HSEsol run on Hf8S11ClSe4 in P3m1 finished: theoretical widest gap near the Fermi level = 1.157 eV, theoretical gap between filled and empty levels = 0.000 eV
LAK run on marcasite FeS₂ in Pnnm, ε_biaxial = +2%, strain plane (001) finished: theoretical widest gap near the Fermi level = 1.363 eV, theoretical gap between filled and empty levels = 1.363 eV
HSE06@PBE run on trigonal ordered In₀.₇₅Ga₀.₂₅Se in P3m1 finished: theoretical widest gap near the Fermi level = 0.856 eV, theoretical gap between filled and empty levels = 0.856 eV
r2SCAN run on Mg2InGa3O8 in R-3m, neutral Mg vacancy, 28-atom cell finished: theoretical widest gap near the Fermi level = 2.970 eV, theoretical gap between filled and empty levels = 0.017 eV
WC run on rutile TiO₂, F on the O site (F_O), 1/16 substitution finished: theoretical widest gap near the Fermi level = 2.009 eV, theoretical gap between filled and empty levels = 0.000 eV [lab value: undoped TiO2 (rutile, P42/mnm): band gap = 3.1 eV (nominal reported gap)]
r2SCAN run on sinoite (Si₂N₂O), neutral Si self-interstitial (Siᵢ), 30-atom host supercell finished: theoretical widest gap near the Fermi level = 2.621 eV, theoretical gap between filled and empty levels = 2.621 eV
PBE0 run on triclinic MgSiO₃ in P1̄, Cu on the Mg site (Cu_Mg), 1/6 substitution (remark: doubtful) finished: theoretical widest gap near the Fermi level = 5.112 eV [lab value: undoped MgSiO3 (enstatite, Pbca): band gap = 8.8 eV (300 K, normal-incidence specular reflectance)]
HSE06@PBE run on monoclinic ordered Ge₁.₅Si₁.₅N₄ in Cc finished: theoretical widest gap near the Fermi level = 4.630 eV, theoretical gap between filled and empty levels = 4.630 eV
PBE run on orthorhombic ordered MgS₀.₅Se₀.₂₅Te₀.₂₅ in Cmmm finished: theoretical widest gap near the Fermi level = 0.987 eV, theoretical gap between filled and empty levels = 0.987 eV
HSE06@PBE run on glaserite K₁.₅Na₀.₅SO₄ finished: theoretical widest gap near the Fermi level = 7.434 eV, theoretical gap between filled and empty levels = 7.434 eV
HSE03 run on cubic Sr₄SiIBr₃ in P4̄3m finished: theoretical widest gap near the Fermi level = 0.523 eV, theoretical gap between filled and empty levels = 0.523 eV
PBE run on cubic Ge₃N₄ in I4̄3d, Si on the N site (Si_N), 1/16 substitution finished: theoretical widest gap near the Fermi level = 1.079 eV, theoretical gap between filled and empty levels = 0.000 eV